the gas-phase ion-pair formation e⁻ + SiCl(NH2)2 → SiCl(NH2)⁺ + NH2⁻ + e⁻ | r2SCAN-D4//ωB97X-D3(BJ) (remark: not checked against measurements) | 0 K thermochemical limit for the reaction: 10.80 eV
amorphous In-Ga-Zn oxide (In:Ga:Zn = 10:1:1), O atom (bonded to 3 In and 1 Zn; 3.47 Å from the defect) at interstitial H (charge -1; as H on metal; nearest metals In at 1.9 Å, In at 2.2 Å, In at 2.6 Å, In at 3.2 Å and In at 3.3 Å) | r²SCAN (remark: not checked against measurements; a learned potential made the glass; usually not the lowest form at this charge; without the cell's charged background, about 0.2 eV higher per unit of positive charge; with the core hole its sign may differ) | O 1s BE shift (initial state only) vs. mean O BE of the defect-free film: 0.03 eV | initial-state ΔBE(O 1s) vs. the same atom without the defect: -0.14 eV
the aqueous equilibrium C4H5O5⁻ ⇌ C4H4O5²⁻ + H⁺, ligand, in any protonation state: L-malate | ωB97M-V/SMD//B3LYP-D4 with 12 explicit outer waters plus a DLPNO-CCSD(T) correction found without them (remark: the method's mean absolute error on like measurements is 1.0 log units) | dissociation constant (pKa, 25 °C): 4.0
amorphous HfO$_{2}$ surface with an OH density of 6.7 nm⁻², reaction O-[C3H9Si]* + Hf(MeCp)2Me2 → O-Hf(MeCp)2Me* + [C3H9Si]Me (Hf(MeCp)2Me2 = dimethylbis(methylcyclopentadienyl)hafnium) at a full inhibitor layer of (dimethylamino)trimethylsilane (bound by SiMe3(NMe2) + H* → SiC3H9* + C2H7N; 2.5 per nm²), less one molecule per cell,, 1.19 nm² supercell, gas pressure 10 Pa | transition-state theory on ωB97M-V//r2SCAN+rVV10 (remark: not checked against measurements; a higher saddle may lie on the way; an unconfirmed saddle; one patch of a glass that a learned potential made; with estimated vibrations) | log10(net TOF / s⁻¹) at 150 °C, without competing reactions: -29.3 | log10(net TOF / s⁻¹) at 250 °C, without competing reactions: -24.2 | log10(net TOF / s⁻¹) at 350 °C, without competing reactions: -20.8
α-quartz silicon dioxide, C-Li pair (C$_{\mathrm{Si}}$–Li$_{\mathrm{i}}$), charge -1, C1 symmetry, local vibrational mode: the 3rd highest of 3, in a phonon gap | PBEsol at r2SCAN's lattice (remark: its lab check passed, but had no case like this) | harmonic frequency: 944 cm-1
amorphous InGaZnO_x (In/Ga/Zn molar ratio 2/2/1), O atom (of a hydroxyl; neighbours Zn at 1.99 Å (which has 4 O), In at 2.17 Å (5 O), In at 2.59 Å (6 O); H at 1.010 Å; 1.01 Å from the defect) at interstitial H (charge +1; as a hydroxyl; nearest metals Zn at 2.4 Å, In at 2.6 Å, In at 2.7 Å, Zn at 2.8 Å and Ga at 2.9 Å), broadening width 1 eV, energies corrected to reproduce the experimental peak in ZnO | LAK with a full core hole on r2SCAN geometries (remark: such values missed their lab check; a learned potential made the glass) | X-ray absorption onset E$_{onset}$ at the O K edge (0.25 Mb criterion): 532.74 eV | center of gravity of the O K-edge absorption from 528 to 548 eV: 539.43 eV | O K-edge XAS peak position (1st of 3 peaks): 534.3 eV | O K-edge absorption peak energy (2nd of 3 peaks): 539.3 eV | energy of the 3rd of 3 absorption maxima at the oxygen K edge: 543.8 eV
first intermediate in the aqueous cleavage of the Ge-O bond of Ge(OH)3-OH by H2O2 (keeping its O-O bond), 3 further explicit waters, etchant at 1 mol/L, associative path; at this point: adduct | ωB97M-V/SMD//B3LYP-D4 | WBI of the Ge–O bond to the leaving group: 0.55 | IAO atomic charge at the Ge centre: 1.72 e | IAO atomic charge on the departing O atom: -0.82 e
displacement of 3 H$_{2}$O from [Ni(H$_{2}$O)$_{6}$]²⁺(aq) by C$_{3}$H$_{5}$NO$_{2}$S²⁻(aq) to form [Ni(C$_{3}$H$_{5}$NO$_{2}$S)(H$_{2}$O)$_{3}$](aq), ligand, in any protonation state: L-cysteinate | r2SCAN-D4/SMD//B3LYP-D4 with 12 explicit outer waters (remark: the same calculation in ωB97M-V/SMD missed its lab check; the method's mean absolute error on like measurements is 1.9 log units) | common logarithm of the equilibrium binding constant at 25 °C: 16.7